First-principles data

Formula, Space group, Theory, Volume [Å^3/atom]
GaF, No. 129, r2SCAN+rVV10, 15.2